DFT results

| Compound | Symmetry | Functional | D(E_F) [per eV per atom] |
|---|---|---|---|
| Ni7GeSi2 | I4/mmm | DFT (r2SCAN) | 0.42 |
| MnNi3Pt12 | P4/mmm | DFT (r2SCAN) | 1.21 |
| Ag4Cl6F | C2 | r2SCAN+rVV10 | 0.52 |
| Cr4P3 | Cmcm | DFT (r2SCAN) | 0.51 |
| Y2Co3Ru3B4 | P2/m | DFT (r2SCAN) | 0.45 |
| VSb | Pmma | r2SCAN+rVV10 | 0.65 |
| Sn6Pd6Ca | Immm | DFT (r2SCAN) | 0.43 |
| RhRu4Ti5 | P4/mmm | DFT (r2SCAN) | 0.39 |
| Pt6Ir2Rh | Fmmm | DFT (r2SCAN) | 1.42 |
| Ir3Ni2Co | C2/m | DFT (r2SCAN) | 1.01 |
| Rh2MgCaGe2 | P4mm | DFT (r2SCAN) | 0.42 |
| SnSr6Ge2 | Immm | DFT (r2SCAN) | 0.18 |
| Ce3Rh4Si4 | Immm | DFT (r2SCAN) | 1.02 |
| Sn2Zn2Sc | Cmcm | DFT (r2SCAN) | 0.26 |
| Ni3MgN | Pm-3m | DFT (r2SCAN) | 0.58 |
| Zn3CaSr | Cmcm | DFT (r2SCAN) | 0.73 |
| Co6MnTi5 | Cmmm | DFT (r2SCAN) | 0.46 |
| B20 CoSi | P213 | DFT (r2SCAN) | 0.14 |
| Al8Pd4Y | I4/mmm | DFT (r2SCAN) | 0.25 |
| Mn2YBaO5 | P4/mmm | r2SCAN+U | 0.083 |
| Al2ZnPd2 | P4/mbm | DFT (r2SCAN) | 0.17 |
| AuCoZr2 | P4/mmm | DFT (r2SCAN) | 0.81 |
| half-Heusler NiMnAs | - | DFT (r2SCAN) | 0.29 |
| Zr4Ni2N | Fd-3m | DFT (r2SCAN) | 0.63 |
| GaMnCuTe4 | P4122 | r2SCAN+rVV10 | 0.24 |
| GaCrY2C | P4/mmm | DFT (r2SCAN) | 0.45 |
| CoEuOSe | P63mc | DFT (r2SCAN) | 0.35 |
| MgHf2Cu6 | P6/mmm | DFT (r2SCAN) | 0.57 |
| AgIn2Te4 | I-4 | r2SCAN+rVV10 | 0.62 |
| MgFe4Al8 | I4/mmm | DFT (r2SCAN) | 0.42 |
| Ba2Ag3Ge | Pmm2 | DFT (r2SCAN) | 0.69 |
| Sn3Pt4MgCa2 | P-4m2 | DFT (r2SCAN) | 0.51 |